Simulation summary

W<sub>2</sub>Ta<sub>2</sub>S<sub>3</sub>Se<sub>5</sub> (Pm, monoclinic)
functional: rVV10
electronic density of states near the Fermi level (within about 0.4 eV): 0.401 states/eV per atom